Computed values

formula  space group  functional  effective e$_{33}$ along the optimum direction [C m⁻²]  maximum longitudinal piezoelectric strain coefficient [pC/N]  maximum shear piezoelectric coefficient d [pC/N]  magnitude of the hydrostatic piezoelectric coefficient d$_h$ [pC/N]  maximum longitudinal piezoelectric voltage coefficient [mV m/N]  maximum thickness-mode electromechanical coupling coefficient k_t² [%]
LaRhTe  F-43m  r2SCAN+rVV10 and r2SCAN  0.17  3.6  6.2  0.0  18.1  0.1